Simulation summary

* In$_{2}$Au$_{2}$Pd$_{2}$ZrHf (#115): r²SCAN wavelength of the reflectance dip 420 nm, reflectance at the dip minimum 40 %
* SmAu2Al2 (P4/nmm): r²SCAN wavelength of the reflectance dip 400 nm, reflectance at the dip minimum 40 %
* TaBe (Cmcm): r²SCAN wavelength of the reflectance dip 510 nm, reflectance at the dip minimum 35 %
* B2 LuAu (Pm-3m): r²SCAN wavelength of the reflectance dip 480 nm, reflectance at the dip minimum 31 %
* Pd$_{2}$Sc$_{2}$Y (#127): r²SCAN wavelength of the reflectance dip 410 nm, reflectance at the dip minimum 35 %
* In$_{4}$Pt$_{4}$La$_{3}$ (#71): r²SCAN wavelength of the reflectance dip 560 nm, reflectance at the dip minimum 44 %
* Cu$_{2}$BS$_{3}$ (#9): r²SCAN wavelength of the reflectance dip 660 nm, reflectance at the dip minimum 6 %
* PdZn2 (Cmcm): r²SCAN wavelength of the reflectance dip 410 nm, reflectance at the dip minimum 40 %
* Ca2RhAg (Fm-3m): r²SCAN wavelength of the reflectance dip 650 nm, reflectance at the dip minimum 63 %
* GaFeMg (#129): r²SCAN wavelength of the reflectance dip 470 nm, reflectance at the dip minimum 47 %
* Ga$_{4}$La$_{3}$Si$_{2}$ (#12): r²SCAN wavelength of the reflectance dip 490 nm, reflectance at the dip minimum 41 %
* MgTaRhIr (F-43m): r²SCAN wavelength of the reflectance dip 510 nm, reflectance at the dip minimum 39 %